{"compound": "Pb2Se3S", "space_group": "Fmm2", "method": "BEEF-vdW", "volume [Å³ per atom]": 27.7}
{"compound": "Y3GaO6", "space_group": "Cmc21", "method": "HSE", "volume [Å³ per atom]": 13.2}
{"compound": "Mg2Cd3Te5", "space_group": "R3m", "system": "under biaxial strain of -2% in the (10-10) plane", "method": "r²SCAN", "volume [Å³ per atom]": 34.0}
{"compound": "AgTeO3", "space_group": "P21/m", "method": "HSEsol", "volume [Å³ per atom]": 13.4}